Calculated properties

Ta5 Ti2 in R3̄m; MACE-MPA-0 (machine-learned potential); formation energy: 0.05 eV/atom
Al1 B1 Ga4 P4 Sb2 in Cm; SevenNet-l3i5 (machine-learned potential); formation energy: -0.23 eV/atom
Au6In2Sn in C2/m; PBEsol; formation energy: -0.12 eV/atom
La3Al15Ti5O37 in Cc; HSE06; formation energy: -3.12 eV/atom